DFT results

Ti₇Al (space group #225), Ga_{Al}, 1 out of 4
functional: HSE06 hybrid DFT
DOS near E_F (about ±0.4 eV): 0.988 states/eV per atom